When an O atom (bonded to 2 Ga and 1 Zn; 3.58 Å from the defect) at interstitial H (charge -1; as H on metal; nearest metals Ga at 1.5 Å and In at 3.3 Å) in low-density amorphous structure of InGaZnO4 at 4.75 grams per cubic centimetre is calculated with LAK on r²SCAN geometries (remark: such values missed their lab check; a learned potential made the glass; usually not the lowest form at this charge), the ¹⁷O quadrupole coupling constant (C_Q) is 3.72 MHz.
We ran HSE06 on r²SCAN geometries on an O atom (neighbours Ga at 2.00 Å (which has 5 O), In at 2.06 Å (4 O), In at 2.27 Å (5 O), In at 2.31 Å (3 O); 2.82 Å from the defect) at an O vacancy holding one H (charge -1; as H on metal; the missing O was bonded to 4 In; nearest metals In at 1.9 Å, In at 2.4 Å, In at 2.7 Å, In at 2.9 Å and In at 3.5 Å) in amorphous In-Ga-Zn-O (In:Ga:Zn = 2:1:1) (remark: such values missed their lab check; a learned potential made the glass; it may ionize in a larger cell; metals trap two of the electrons, and in HSE06 such forms are almost never as stable as charge +1) and found that its ¹⁷O quadrupole coupling constant (C_Q) is -3.76 MHz and its electric-field-gradient (EFG) asymmetry η is 0.77.
We ran r²SCAN on an O atom (bonded to 1 In, 1 Ga and 1 Zn; 2.38 Å from the defect) at an O vacancy holding two H (charge 0; as two H on metals; the missing O was bonded to 2 In, 1 Ga and 1 Zn; nearest metals In at 2.1 Å, In at 2.1 Å, Ga at 2.3 Å, Zn at 2.8 Å and Ga at 3.3 Å) in amorphous In-Ga-Zn-O (In:Ga:Zn = 3:1:2) (remark: such values missed their lab check; a learned potential made the glass; includes a lasting rearrangement of the glass) and found that its ¹⁷O quadrupole coupling constant (C_Q) is 5.55 MHz and its electric-field-gradient (EFG) asymmetry η is 0.20.
We ran LAK on r²SCAN geometries on an O atom (bonded to 1 In, 1 Ga and 1 Zn; 3.88 Å from the defect) at an O vacancy (charge +2; the missing O was bonded to 2 In and 2 Zn; nearest metals Zn at 2.2 Å, Zn at 2.7 Å, In at 2.9 Å, Ga at 3.1 Å and Ga at 3.1 Å) in amorphous In-Ga-Zn oxide (In:Ga:Zn = 3:1:1) (remark: such values missed their lab check; a learned potential made the glass; the sign means little, as η is near 1) and found that its ¹⁷O quadrupole coupling constant (C_Q) is -3.25 MHz.
We ran HSE06 on r²SCAN geometries on an O atom (bonded to 3 In and 1 Ga; 2.69 Å from the defect) at an O vacancy (charge 0; the missing O was bonded to 4 In; nearest metals In at 1.9 Å, In at 2.1 Å, In at 2.2 Å, In at 2.6 Å and In at 3.6 Å) in a-In-Ga-O (cation ratio In:Ga = 2:1) (remark: such values missed their lab check; a learned potential made the glass; it may ionize in a larger cell) and found that its ¹⁷O quadrupole coupling constant (C_Q) is 3.25 MHz.
When an O atom (bonded to 1 In, 1 Ga and 1 Zn; 3.92 Å from the defect) at interstitial H (charge +1; as a hydroxyl; nearest metals Ga at 2.4 Å, Zn at 2.5 Å, Zn at 2.6 Å, Zn at 3.1 Å and Ga at 3.2 Å) in amorphous In-Ga-Zn-O (In:Ga:Zn = 5:1:3) is calculated with r²SCAN (remark: such values missed their lab check; a learned potential made the glass; includes a lasting rearrangement of the glass), the ¹⁷O quadrupole coupling constant (C_Q) is 4.86 MHz and the electric-field-gradient (EFG) asymmetry η is 0.23.
We ran HSE06 on r²SCAN geometries on an O atom (bonded to 4 In; 2.63 Å from the defect) at interstitial H (charge -1; as a hydroxyl; nearest metals In at 2.5 Å, In at 2.7 Å, In at 2.7 Å, In at 2.7 Å and In at 2.8 Å) in a-In-Ga-O (cation ratio In:Ga = 3:1) (remark: such values missed their lab check; a learned potential made the glass; it may ionize in a larger cell; metals trap two of the electrons, and in HSE06 such forms are almost never as stable as charge +1) and found that its ¹⁷O quadrupole coupling constant (C_Q) is 3.25 MHz.
When an O atom (bonded to 4 Zn; 3.77 Å from the defect) at interstitial H (charge -1; as H on metal; nearest metals Zn at 1.7 Å, Zn at 1.8 Å, In at 2.7 Å, Zn at 2.7 Å and Zn at 2.9 Å) in amorphous In-Zn oxide (In:Zn = 1:3) is calculated with HSE06 on r²SCAN geometries (remark: such values missed their lab check; a learned potential made the glass; usually not the lowest form at this charge), the ¹⁷O quadrupole coupling constant (C_Q) is 2.26 MHz.
We ran r²SCAN with semicore states on an O atom (bonded to 3 In and 1 Zn at 2.01 to 2.41 Å) in amorphous In-Ga-Zn oxide (In:Ga:Zn = 4:1:1) (defect-free, quenched sample 1) (remark: such values missed their lab check; a learned potential made the glass) and found that its ¹⁷O quadrupole coupling constant (C_Q) is 1.54 MHz.
When an O atom (bonded to 1 In and 2 Ga; 3.58 Å from the defect) at an O vacancy holding two H (charge 0; as two H on metals; the missing O was bonded to 3 In; nearest metals In at 2.0 Å, In at 2.2 Å, In at 2.3 Å, Ga at 3.0 Å and Zn at 3.1 Å) in amorphous In-Ga-Zn-O (In:Ga:Zn = 4:2:3) is calculated with HSE06 on r²SCAN geometries (remark: such values missed their lab check; a learned potential made the glass), the ¹⁷O quadrupole coupling constant (C_Q) is 5.42 MHz.
We ran HSE06 on r²SCAN geometries on an O atom (bonded to 3 Ga; 3.22 Å from the defect) at interstitial H (charge -1; as a hydroxyl; nearest metals Ga at 2.5 Å, Ga at 2.6 Å, Ga at 2.6 Å, Ga at 2.7 Å and Ga at 3.0 Å) in amorphous Ga2O3 (remark: such values missed their lab check; a learned potential made the glass; metals trap two of the electrons, and in HSE06 such forms are almost never as stable as charge +1) and found that its ¹⁷O quadrupole coupling constant (C_Q) is 5.92 MHz.
We ran HSE06 on r²SCAN geometries on an O atom (bonded to 1 In, 2 Ga and 1 Zn; 3.90 Å from the defect) at an O vacancy (charge +2; the missing O was bonded to 2 In, 1 Ga and 1 Zn; nearest metals Zn at 2.0 Å, Ga at 2.4 Å, In at 2.4 Å, In at 2.4 Å and Zn at 3.2 Å) in amorphous In-Ga-Zn oxide (In:Ga:Zn = 2:1:2) (remark: such values missed their lab check; a learned potential made the glass; includes a lasting rearrangement of the glass; the sign means little, as η is near 1) and found that its ¹⁷O quadrupole coupling constant (C_Q) is -3.00 MHz.